Simulation summary

At the r2SCAN, harmonic level, PrMnB4 in I4/mmm shows a r2SCAN frequency of the lowest optical mode at Γ (negative values denote imaginary frequencies) of 108 cm-1, an ω<sub>max</sub>(Γ) (r2SCAN, no LO-TO splitting) of 965 cm-1, a min. cell-doubling phonon freq. (r2SCAN, imaginary as negative) of 106 cm-1, a largest imaginary phonon frequency (r2SCAN, given as negative, 0 if none) of 0 cm-1, an ω<sub>max</sub> (r2SCAN) of 965 cm-1 and a centre of gravity of the r²SCAN vibrational density of states of 458 cm-1.
According to HSE06, B<sub>2</sub>AsP in R3m, rhombohedral has a theoretical bandgap of 1.53 eV.